Relaxed structures from a DFT study of Si on P's site at the Al core of the 30° Shockley partial in AlP (F-43m)

They can include metastable forms and reference structures, such as a clean host or a free molecule. Learned potentials proposed many of the starting structures, and made any amorphous part.

The defect in the dipole's cell (Al288P287Si, charge +1), relaxed in r2SCAN:
576
Lattice="20.7067 -18.9869 0.9243 19.6401 18.9869 -0.847 0 0 15.4947" pbc="T T T"
P 12.071 9.067 -0.355
Al 27.741 9.869 -0.308
P 16.6 5.921 -0.198
P 23.319 5.915 -0.164
Al 18.84 6.704 -0.165
Al 25.542 6.712 -0.212
P 18.815 9.074 -0.184
P 25.518 9.076 -0.226
Al 14.317 9.865 -0.249
Al 21.051 9.86 -0.177
P 14.344 12.244 -0.234
Al 16.594 13.025 -0.158
Al 23.285 13.019 -0.176
P 21.158 2.752 -0.081
Al 23.38 3.546 -0.098
Al 16.668 3.555 -0.13
P 21.055 12.231 -0.148
P 16.67 15.401 -0.073
P 23.31 15.389 -0.105
Al 18.916 16.204 -0.052
Al 14.697 0.401 0.041
Al 21.284 0.384 0.038
P 12.534 -0.446 0.127
Al 25.921 -2.777 0.238
Al 12.557 -2.819 0.271
P 28.294 -6.71 0.372
Al 10.36 -6.078 0.446
P 30.558 -3.49 0.409
Al 30.546 -5.888 0.461
P 10.398 -3.754 0.451
P 8.103 -6.763 0.567
Al 5.884 -2.795 0.679
Al 32.827 -2.739 0.775
P 5.932 -0.412 0.81
Al 3.775 0.428 0.912
P 39.795 -0.404 1.006
P 32.981 -0.359 1.116
Al 37.575 0.398 1.06
P 4.089 2.783 1.153
Al 6.365 3.552 1.221
P 6.421 5.923 1.323
Al 33.313 3.631 1.411
P 33.352 5.988 1.451
Al 8.683 6.684 1.499
P 9.254 -0.594 1.611
P 11.031 2.712 1.608
P 31.085 2.925 1.576
Al 28.876 6.773 1.611
P 28.869 9.126 1.618
Al 10.945 9.889 1.556
Al 13.272 3.542 1.724
P 13.218 5.91 1.652
P 26.668 5.94 1.72
Al 15.464 6.704 1.726
P 15.45 9.076 1.698
Al 24.4 9.861 1.72
P 24.397 12.228 1.745
P 17.798 2.758 1.83
P 24.504 2.759 1.845
Al 20.031 3.546 1.845
Al 26.713 3.573 1.794
P 19.966 5.915 1.78
Al 22.197 6.703 1.773
P 22.171 9.072 1.757
Al 17.693 9.862 1.752
P 17.711 12.235 1.78
Al 19.95 13.026 1.798
P 28.999 -0.422 1.901
P 20.008 15.4 1.877
Al 22.243 16.205 1.858
P 15.725 -0.4 2.031
P 22.414 -0.409 1.987
Al 11.36 0.384 1.982
Al 17.947 0.394 1.988
Al 24.629 0.39 1.974
P 18.091 -16.216 2.112
Al 20.328 -15.415 2.078
P 20.318 -3.561 2.109
Al 15.852 -2.768 2.133
Al 22.55 -2.777 2.119
P 20.392 -13.044 2.16
Al 22.635 -12.255 2.17
Al 15.943 -12.229 2.219
P 15.943 -9.864 2.246
P 22.656 -9.882 2.2
Al 18.177 -9.082 2.202
Al 24.902 -9.098 2.243
P 18.151 -6.715 2.188
P 24.891 -6.725 2.218
Al 20.386 -5.931 2.173
P 13.635 -3.571 2.23
P 27.088 -3.563 2.204
Al 31.057 0.646 2.163
Al 13.677 -5.94 2.267
Al 27.138 -5.936 2.285
Al 9.226 -2.898 2.301
Al 29.331 -2.753 2.255
P 29.41 -9.914 2.382
Al 11.469 -9.101 2.376
P 11.456 -6.743 2.408
P 31.67 -6.707 2.433
Al 6.983 -5.98 2.515
Al 33.928 -5.943 2.618
P 7.001 -3.616 2.565
Al 7.242 0.396 2.621
P 33.985 -3.563 2.697
Al 36.254 -2.787 2.788
P 2.747 -0.406 2.858
Al 0.537 0.404 2.904
P 36.456 -0.413 2.975
Al 34.241 0.373 3.05
P 7.544 2.716 3.142
P 34.393 2.761 3.301
Al 32.239 6.758 3.408
Al 9.826 3.46 3.48
P 9.82 5.853 3.464
P 29.995 6.034 3.534
P 12.068 9.073 3.514
Al 30.026 3.687 3.553
Al 12.065 6.686 3.565
P 25.524 9.09 3.648
Al 14.318 9.863 3.624
Al 27.749 9.889 3.568
P 14.341 12.242 3.641
P 14.409 2.748 3.699
P 27.854 2.765 3.709
Al 16.656 3.542 3.748
P 16.595 5.912 3.678
P 23.324 5.921 3.71
Al 18.837 6.701 3.71
Al 25.546 6.724 3.658
P 18.818 9.073 3.69
Al 21.054 9.863 3.697
P 21.068 12.237 3.725
Al 16.59 13.023 3.717
Al 23.301 13.031 3.697
P 21.162 2.757 3.793
Al 23.383 3.552 3.773
P 16.65 15.399 3.799
P 23.362 15.408 3.766
Al 18.897 16.2 3.822
P 19.088 -0.404 3.922
P 25.747 -0.408 3.931
Al 14.542 0.39 3.935
Al 21.303 0.39 3.914
Al 27.963 0.38 3.871
P 21.434 -16.21 4.008
Al 23.683 -15.413 4.021
Al 19.199 -2.771 4.038
P 12.281 -0.41 4.047
Al 16.979 -15.417 4.062
P 17.042 -13.042 4.138
P 23.753 -13.042 4.11
Al 19.278 -12.249 4.104
P 19.291 -9.877 4.135
Al 21.531 -9.09 4.134
P 21.512 -6.719 4.117
Al 17.035 -5.931 4.127
Al 23.756 -5.937 4.143
P 16.976 -3.564 4.067
P 23.694 -3.566 4.072
Al 25.934 -2.775 4.108
Al 26.005 -12.256 4.175
P 26.036 -9.879 4.193
Al 14.83 -9.086 4.194
P 14.807 -6.722 4.188
P 28.299 -6.703 4.246
P 30.573 -3.466 4.238
Al 12.493 -2.774 4.151
P 12.603 -9.877 4.281
Al 28.289 -9.092 4.296
Al 10.306 -5.914 4.328
Al 30.547 -5.874 4.336
P 10.258 -3.509 4.34
P 8.096 -6.734 4.443
Al 5.961 -2.792 4.547
Al 32.867 -2.769 4.638
P 6.224 -0.416 4.638
Al 3.958 0.396 4.761
Al 31.129 0.647 4.776
P 39.755 -0.409 4.891
Al 37.549 0.399 4.941
P 33.197 -0.431 5.021
P 4.12 2.764 5.018
Al 6.384 3.541 5.078
P 6.429 5.916 5.185
Al 33.346 3.636 5.261
P 33.365 5.991 5.323
Al 8.687 6.684 5.367
Al 10.944 9.892 5.427
P 10.985 2.681 5.507
P 31.139 2.906 5.464
P 13.206 5.891 5.524
Al 28.876 6.774 5.482
P 28.869 9.127 5.493
Al 13.247 3.516 5.605
Al 26.717 3.569 5.624
P 26.668 5.938 5.586
Al 15.455 6.694 5.599
Al 22.197 6.703 5.645
P 15.446 9.069 5.571
P 22.169 9.071 5.631
Al 17.691 9.858 5.623
Al 24.398 9.858 5.594
P 24.392 12.224 5.625
P 17.801 2.759 5.701
P 24.507 2.759 5.714
Al 20.033 3.547 5.717
P 19.966 5.915 5.654
P 17.712 12.232 5.65
Al 19.952 13.026 5.668
P 20.014 15.401 5.738
Al 22.248 16.21 5.715
P 15.741 -0.406 5.843
P 29.202 -0.349 5.813
Al 17.956 0.394 5.832
Al 24.633 0.39 5.849
P 22.416 -0.407 5.87
P 18.084 -16.214 5.981
Al 20.322 -15.412 5.951
P 20.391 -13.04 6.033
Al 22.633 -12.245 6.045
Al 20.388 -5.929 6.049
P 20.321 -3.56 5.986
Al 15.852 -2.773 5.991
Al 22.554 -2.776 5.989
Al 15.953 -12.224 6.089
P 15.947 -9.861 6.124
P 22.658 -9.873 6.073
Al 18.18 -9.08 6.078
Al 24.906 -9.089 6.12
P 18.152 -6.712 6.067
P 24.902 -6.713 6.092
Al 13.681 -5.946 6.123
P 13.636 -3.579 6.062
P 27.119 -3.539 6.067
Al 29.368 -2.715 6.103
Al 11.237 0.373 6.066
Al 11.469 -9.105 6.214
P 11.457 -6.748 6.212
Al 27.151 -5.919 6.162
P 29.411 -9.914 6.254
P 31.667 -6.702 6.303
Al 6.978 -5.99 6.404
Al 9.198 -2.892 6.404
Al 33.928 -5.954 6.501
P 6.978 -3.63 6.48
P 33.984 -3.576 6.585
Al 36.252 -2.791 6.672
P 2.769 -0.398 6.666
Al 0.551 0.405 6.742
Al 7.118 0.417 6.71
P 36.467 -0.416 6.885
Al 34.278 0.422 6.936
P 7.504 2.751 7.038
P 9.206 -0.584 7.082
P 34.417 2.788 7.172
P 9.812 5.864 7.339
Al 32.241 6.775 7.269
Al 9.802 3.478 7.367
Al 30.004 3.663 7.381
P 30.006 6.011 7.402
Al 12.063 6.684 7.435
P 12.071 9.065 7.378
Al 27.741 9.87 7.445
Al 25.543 6.711 7.528
P 25.518 9.075 7.522
Al 14.318 9.861 7.498
P 14.347 12.239 7.519
P 14.431 2.754 7.569
P 27.83 2.801 7.572
Al 23.382 3.548 7.642
Al 16.666 3.556 7.618
P 16.599 5.922 7.551
P 23.319 5.916 7.584
Al 18.838 6.705 7.583
P 18.814 9.075 7.565
Al 21.05 9.861 7.571
P 21.055 12.231 7.6
Al 16.596 13.022 7.59
Al 23.285 13.02 7.572
P 23.31 15.39 7.643
Al 27.99 0.443 7.689
P 21.159 2.754 7.666
P 16.678 15.398 7.665
Al 18.922 16.203 7.692
P 19.059 -0.4 7.8
P 25.791 -0.403 7.788
Al 14.695 0.401 7.788
Al 21.287 0.386 7.79
P 21.439 -16.211 7.874
Al 17.005 -15.407 7.939
Al 23.69 -15.415 7.883
P 16.962 -3.556 7.942
P 23.699 -3.56 7.937
Al 19.192 -2.768 7.911
P 12.532 -0.446 7.875
P 17.05 -13.036 8.013
P 23.755 -13.043 7.974
Al 26.009 -12.266 8.043
Al 19.285 -12.244 7.979
P 19.296 -9.874 8.009
Al 21.536 -9.087 8.009
P 21.519 -6.716 7.99
Al 17.026 -5.925 8.001
Al 23.761 -5.932 8.016
Al 12.557 -2.819 8.02
Al 25.94 -2.777 7.97
P 26.037 -9.887 8.065
Al 14.822 -9.077 8.067
P 14.793 -6.711 8.064
P 28.296 -6.707 8.121
P 30.55 -3.476 8.084
P 12.585 -9.85 8.153
Al 28.288 -9.096 8.172
Al 10.36 -6.077 8.194
Al 30.545 -5.883 8.218
P 10.397 -3.754 8.2
P 8.102 -6.763 8.319
Al 5.884 -2.794 8.427
Al 32.828 -2.804 8.517
P 5.932 -0.412 8.559
Al 3.775 0.428 8.662
P 33.089 -0.412 8.828
P 39.804 -0.406 8.766
Al 37.589 0.399 8.824
P 4.087 2.782 8.901
Al 6.364 3.55 8.968
Al 33.368 3.648 9.124
P 6.419 5.92 9.07
Al 31.086 0.637 9.195
P 33.359 5.996 9.187
Al 8.681 6.682 9.246
P 31.127 2.927 9.328
Al 10.948 9.88 9.292
P 9.253 -0.594 9.358
P 11.03 2.712 9.355
P 13.215 5.913 9.397
Al 28.881 6.76 9.353
P 15.447 9.078 9.449
P 28.873 9.115 9.368
Al 13.27 3.544 9.47
Al 26.706 3.575 9.509
P 19.964 5.916 9.527
P 26.669 5.94 9.462
Al 15.461 6.705 9.475
Al 22.195 6.704 9.518
P 22.169 9.073 9.504
Al 17.69 9.863 9.5
Al 24.398 9.861 9.466
P 17.709 12.236 9.53
P 24.396 12.228 9.493
Al 19.949 13.026 9.547
P 17.796 2.759 9.576
P 24.504 2.756 9.585
Al 20.029 3.547 9.59
P 20.007 15.4 9.625
Al 22.242 16.204 9.606
P 22.435 -0.407 9.731
P 29.091 -0.376 9.688
Al 11.359 0.384 9.729
Al 17.944 0.395 9.734
Al 24.657 0.388 9.711
Al 20.335 -15.413 9.827
P 15.723 -0.4 9.778
P 18.097 -16.213 9.86
P 20.394 -13.042 9.907
Al 22.637 -12.252 9.918
P 22.658 -9.879 9.947
Al 18.18 -9.079 9.948
P 18.154 -6.712 9.934
Al 20.39 -5.928 9.919
P 20.329 -3.558 9.854
P 27.093 -3.545 9.926
Al 15.852 -2.768 9.881
Al 22.565 -2.777 9.861
Al 15.954 -12.224 9.96
P 15.945 -9.861 9.991
Al 24.904 -9.094 9.993
P 24.898 -6.718 9.965
Al 13.677 -5.941 10.014
Al 27.149 -5.926 10.041
P 13.635 -3.572 9.978
Al 9.225 -2.897 10.05
Al 29.359 -2.765 9.992
P 29.409 -9.92 10.13
Al 11.47 -9.104 10.121
P 11.456 -6.745 10.155
P 31.672 -6.732 10.169
Al 6.981 -5.978 10.264
P 7 -3.615 10.314
Al 33.918 -5.943 10.369
P 34.009 -3.56 10.444
Al 7.243 0.396 10.369
Al 36.261 -2.796 10.525
P 2.748 -0.407 10.61
P 36.423 -0.41 10.73
Al 0.538 0.403 10.661
Al 34.236 0.448 10.799
P 7.544 2.715 10.89
P 34.404 2.806 11.046
Al 9.826 3.46 11.227
P 9.819 5.852 11.211
Al 32.248 6.751 11.152
Al 29.979 3.655 11.291
P 30.008 5.999 11.277
Al 12.065 6.687 11.312
P 12.066 9.071 11.261
Al 27.748 9.888 11.313
P 14.407 2.751 11.446
P 16.594 5.913 11.426
Al 25.543 6.722 11.401
P 18.816 9.073 11.439
P 25.523 9.088 11.393
Al 14.311 9.869 11.374
Al 21.052 9.863 11.445
P 14.335 12.249 11.394
Al 23.3 13.03 11.445
P 21.16 2.755 11.535
P 27.814 2.789 11.457
Al 16.655 3.543 11.496
Al 23.379 3.552 11.513
P 23.322 5.92 11.454
Al 18.835 6.702 11.458
P 21.067 12.237 11.473
Al 16.584 13.027 11.465
P 16.648 15.404 11.548
P 23.36 15.407 11.515
Al 27.968 0.434 11.631
Al 18.895 16.199 11.571
P 19.088 -0.405 11.664
P 25.776 -0.411 11.673
Al 14.54 0.392 11.682
Al 21.304 0.388 11.651
P 21.433 -16.212 11.759
Al 17.005 -15.401 11.811
Al 23.682 -15.416 11.771
P 16.979 -3.565 11.813
P 23.704 -3.562 11.818
Al 19.204 -2.773 11.782
P 12.279 -0.41 11.794
P 17.045 -13.032 11.887
P 23.748 -13.047 11.858
Al 25.999 -12.265 11.923
Al 19.283 -12.243 11.852
P 19.293 -9.873 11.883
P 26.026 -9.893 11.94
Al 14.83 -9.089 11.941
Al 21.533 -9.087 11.881
P 14.807 -6.725 11.934
P 21.515 -6.716 11.864
Al 17.035 -5.932 11.873
Al 23.76 -5.935 11.889
Al 12.493 -2.774 11.898
Al 25.953 -2.787 11.853
P 12.602 -9.885 12.026
Al 28.275 -9.104 12.043
P 28.288 -6.731 11.993
Si 30.568 -3.469 11.978
Al 10.306 -5.916 12.075
Al 30.544 -5.886 12.083
P 10.258 -3.511 12.087
P 8.095 -6.735 12.189
Al 5.96 -2.791 12.295
Al 32.846 -2.783 12.391
P 6.226 -0.416 12.386
Al 3.961 0.394 12.509
P 39.737 -0.408 12.64
P 33.104 -0.379 12.722
Al 37.526 0.403 12.697
P 4.12 2.763 12.767
Al 6.384 3.539 12.826
P 6.428 5.913 12.933
Al 33.36 3.64 13.026
P 33.356 5.991 13.077
Al 8.685 6.683 13.114
Al 31.1 0.624 13.233
P 31.118 2.923 13.22
Al 28.875 6.766 13.226
P 28.87 9.12 13.232
Al 10.947 9.884 13.183
P 10.986 2.682 13.255
P 13.204 5.894 13.275
P 26.663 5.944 13.333
Al 15.454 6.696 13.347
P 15.444 9.071 13.318
Al 24.398 9.857 13.341
P 17.802 2.758 13.447
Al 13.247 3.519 13.354
Al 26.691 3.582 13.396
P 19.966 5.914 13.4
Al 22.197 6.702 13.392
P 22.169 9.07 13.378
Al 17.688 9.86 13.371
P 17.709 12.235 13.397
P 24.392 12.222 13.371
Al 19.949 13.026 13.415
P 24.491 2.757 13.457
Al 20.034 3.546 13.463
P 20.01 15.401 13.488
Al 22.245 16.209 13.463
P 15.741 -0.407 13.588
P 22.408 -0.411 13.605
P 29.082 -0.387 13.615
Al 17.957 0.393 13.576
Al 24.621 0.388 13.585
P 18.079 -16.212 13.737
Al 20.321 -15.412 13.703
P 20.323 -3.562 13.733
Al 15.853 -2.774 13.737
Al 22.558 -2.78 13.736
P 20.387 -13.041 13.782
Al 15.95 -12.226 13.842
Al 22.63 -12.248 13.793
P 22.654 -9.877 13.821
Al 18.178 -9.081 13.826
P 18.151 -6.714 13.814
P 24.896 -6.719 13.841
Al 20.387 -5.931 13.796
P 13.636 -3.58 13.808
P 27.083 -3.547 13.842
Al 11.238 0.374 13.814
P 15.943 -9.863 13.873
Al 24.902 -9.093 13.866
Al 13.681 -5.948 13.871
Al 27.147 -5.928 13.901
Al 29.354 -2.784 13.891
P 29.41 -9.919 14
Al 11.469 -9.109 13.962
P 11.458 -6.752 13.958
P 31.671 -6.728 14.059
Al 6.977 -5.989 14.15
Al 33.913 -5.934 14.249
P 6.978 -3.63 14.227
Al 9.198 -2.892 14.151
P 33.991 -3.547 14.347
Al 36.248 -2.789 14.427
P 2.767 -0.398 14.411
Al 0.548 0.404 14.484
Al 7.12 0.417 14.458
P 36.405 -0.406 14.624
Al 34.205 0.44 14.733
P 9.207 -0.584 14.83
P 7.506 2.751 14.786
P 34.398 2.801 14.944
Al 32.234 6.772 15.034
Al 9.803 3.479 15.116
P 9.812 5.865 15.088
P 29.995 6.019 15.147
Al 29.971 3.672 15.182
Al 12.064 6.686 15.19
P 14.432 2.754 15.316
P 27.8 2.802 15.33
P 19.056 -0.402 15.544
P 25.729 -0.406 15.534
Al 27.914 0.443 15.494
P 21.438 -16.212 15.622
Al 23.689 -15.415 15.63
Al 16.993 -15.405 15.694
P 23.754 -13.045 15.722
Al 19.28 -12.246 15.728
P 21.513 -6.72 15.739
Al 17.024 -5.927 15.749
P 16.961 -3.557 15.688
P 23.685 -3.566 15.698
Al 19.19 -2.77 15.657
P 17.044 -13.035 15.764
Al 26.008 -12.268 15.789
P 19.292 -9.876 15.758
P 26.035 -9.889 15.812
Al 14.819 -9.079 15.817
Al 21.532 -9.09 15.756
P 14.792 -6.712 15.812
Al 23.755 -5.937 15.762
P 12.583 -9.853 15.903
Al 28.287 -9.098 15.913
